Calculated properties

When P42/mnm CrO2(100) on Im-3m Ta(110) is calculated with r2SCAN+rVV10, the work of separation is 4.53 J/m2, the shortest interatomic distance across the interface is 1.99 Å and the contact potential difference is 1.56 eV. We ran r2SCAN+rVV10 on a cubic SrF2(110)/tetragonal Zn3P2(100) stack and found that its work of separation is 0.748 J/m2, its shortest interatomic distance across the interface is 2.06 Å and its dipole potential step across the interface is -2.68 eV. When a cubic LiCl(100)/cubic ZnTe(110) stack is calculated with r2SCAN+rVV10, the work of separation is 0.172 J/m2, the shortest interatomic distance across the interface is 3.29 Å and the dipole potential step across the interface is 0.0447 eV. When a hexagonal BN(0001)/trigonal CaMg2Sb2(10-11) stack is calculated with r2SCAN+rVV10, the work of separation is 0.298 J/m2, the shortest interatomic distance across the interface is 2.90 Å and the dipole potential step across the interface is -0.574 eV. We ran r2SCAN+rVV10 on a tetragonal SnO2(100)/tetragonal MnF2(100) stack, coincidence cell 2 and found that its work of separation is 2.25 J/m2, its shortest interatomic distance across the interface is 2.02 Å and its dipole potential step across the interface is 0.612 eV. We ran r2SCAN+rVV10 on a hexagonal ZnO(10-10)/orthorhombic CdP2(010) stack, coincidence cell 4 and found that its work of separation is 0.847 J/m2, its shortest interatomic distance across the interface is 2.25 Å and its dipole potential step across the interface is 0.0399 eV. We ran r2SCAN+rVV10 on an orthorhombic DyCl3(010)/cubic ZnS(110) stack and found that its work of separation is 0.195 J/m2, its shortest interatomic distance across the interface is 3.24 Å and its dipole potential step across the interface is -0.188 eV. When a TiO2(100) [P4_2/mnm]/cubic PbTe(100) stack is calculated with r2SCAN+rVV10, the work of separation is 0.444 J/m2, the shortest interatomic distance across the interface is 2.61 Å and the dipole potential step across the interface is 0.398 eV.